Calculated properties

tetragonal Y2ZnGeN4 [I-42m] | DFT-LDA | elastic stiffness coefficient c13: 120.6 GPa | elastic stiffness coefficient c33: 165.2 GPa | elastic stiffness coefficient c44: 21.54 GPa | Poisson's ratio from the Hill-averaged bulk and shear moduli: 0.405 | polycrystalline longitudinal elastic wave velocity v_l: 5.649 km s⁻¹ | aggregate shear-wave velocity V_S: 2.257 km s⁻¹
tetragonal AlGaFe [I4mm], at 4 GPa | r2SCAN meta-GGA | V/N: 12 Å³/atom